First-principles data

Q: What does PBE0-D3(BJ) give for gaseous PMe2(CF3)?
A: The r_min(P–C), centre to ligand is 1.835 Å, the r_max(P–C), central atom to ligand is 1.881 Å, the IAO atomic charge at the P centre is 0.54 e and the QTAIM charge on the central P is 1.56 e.

Task: estimate the ωB97X-D3(BJ) result for gaseous P(vinyl)3⁺ (doublet, cation of: trivinylphosphine).
Answer: shortest P–C bond length (central atom to ligand) 1.748 Å, longest P–C distance from the central atom to a ligand 1.775 Å, smallest ∠(C–P–C) 114 degrees and maximum bond angle θ(C-P-C) 115 degrees